Calculated properties

| compound | case | functional | remark | result |
|---|---|---|---|---|
| a parallel bilayer of PtSe2 on HfSe2 in AbC BcA stacking | sites lettered from the bottom, anions in capitals, strained to a common lattice | rev-vdW-DF2 | not checked against measurements; sensitive to the choice of valence shells | E_rel (reference: AbC AbC stacking) 30.71 meV per unit cell; van der Waals gap (distance between facing atomic planes) 3.115 Å |
| a parallel bilayer of PtSe2 on SnS2 in AbC CaB stacking | sites lettered from the bottom, anions in capitals, strained to a common lattice | LDA | not checked against measurements | E_rel (reference: AbC AbC stacking) 105.78 meV per unit cell; van der Waals gap (distance between facing atomic planes) 3.655 Å; potential step (top vacuum minus bottom vacuum) -48.5 mV |
| parallel bilayer of SnSe2 midway between AbC AbC and AbC BcA stacking | stacking listed bottom to top, anions in uppercase | HSE06-D3(BJ) on r2SCAN+rVV10 geometries | not checked against measurements; sensitive to the layer spacing, which this method didn't relax | E_rel (reference: AbC AbC stacking) 42.22 meV per unit cell |
| parallel bilayer of PtS2 on HfS2 with its upper layer shifted 1/6 of the cell's long diagonal from AbC CaB stacking | sites lettered from the bottom, anions in capitals, strained to a common lattice, AbC AbC is at 1/3 | r2SCAN+rVV10 | not checked against measurements | E_rel (reference: AbC AbC stacking) 57.04 meV per unit cell; van der Waals gap (distance between facing atomic planes) 3.364 Å; potential step (top vacuum minus bottom vacuum) 27.9 mV |
| parallel bilayer of HfSe2 midway between AbC AbC and AbC BcA stacking | stacking listed bottom to top, anions in uppercase | HSE06-D3(BJ) on r2SCAN+rVV10 geometries | not checked against measurements; sensitive to the layer spacing, which this method didn't relax | E_rel (reference: AbC AbC stacking) 43.10 meV per unit cell |
| parallel bilayer of PtSe2 on HfS2 in AbC CaB stacking | site letters run upward, cations lowercase and anions uppercase, layers constrained to equal in-plane lattice constants | LDA | not checked against measurements | E_rel (reference: AbC AbC stacking) 81.60 meV per unit cell; van der Waals gap (distance between facing atomic planes) 3.514 Å; potential step (top vacuum minus bottom vacuum) 156.1 mV |
| parallel bilayer of HfSe2 on ZrSe2 in AbC CaB stacking | site letters run upward, cations lowercase and anions uppercase, layers constrained to equal in-plane lattice constants | r2SCAN+rVV10 | not checked against measurements | E_rel (reference: AbC AbC stacking) 83.52 meV per unit cell; van der Waals gap (distance between facing atomic planes) 3.706 Å; potential step (top vacuum minus bottom vacuum) 36.8 mV |
| a parallel bilayer of PtSe2 with its upper layer shifted 7/12 of the cell's long diagonal from AbC CaB stacking | sites lettered from the bottom, anions in capitals, AbC AbC is at 1/3 | r2SCAN+rVV10 | not checked against measurements | E_rel (reference: AbC AbC stacking) 26.26 meV per unit cell; van der Waals gap (distance between facing atomic planes) 3.182 Å |